Calculated properties

According to PBEsol, a MnCo2(010) slab (space group No. 63) (6.3 Å thick layer) (remark: doubtful) has a net magnetic moment of 0.53 μB per atom. According to HSE06, Sb substituting for Ca in Ca2Ga2O5 (space group Ima2) (1 in 8) has a theoretical widest gap near the Fermi level of 3.298 eV and a theoretical gap between filled and empty levels of 0.000 eV. According to r²SCAN, a Pb_Ga center in In2GaAlN4 (space group No. 111) (substitution level 1/4) has a lattice constant a of 4.745 Å, a lattice constant c of 4.801 Å, a mean distance from the doped site to its 4 nearest neighbours of 2.261 Å and a change in volume per atom of 3.390 %. At the r²SCAN level, a ZnAlAsS(11-20) slab (space group No. 160) (3.9 Å thick layer) shows an electron affinity of 3.10 eV. At the PET-OMAD-S (machine-learned potential) level, a Vac_Sc^{×} center (site 3 of 3) in Sc5SiS5 (space group No. 12) (44-atom cell, chemical potentials of the pure elements) shows a formation energy of 4.43 eV. According to HSE06, AgMnBr3 (space group No. 12) has a theoretical widest gap near the Fermi level of 3.331 eV, a theoretical gap between filled and empty levels of 3.331 eV and a largest spin moment on one atom of 4.554 μB. According to BLYP, a neutral Sb vacancy (8-fold site) in La4Sb3O4 (space group C2) (33-atom cell) (remark: doubtful: the average over energy may be far from the value at the Fermi level itself, and can even change the other way) has a density of states within about 0.4 eV of the Fermi level of 0.180 states/eV per atom. At the PBEsol level, Ti substituting for Ba in BaZrO3 (space group I4/mcm) (1 in 6) shows a substitution energy of 3.62 eV.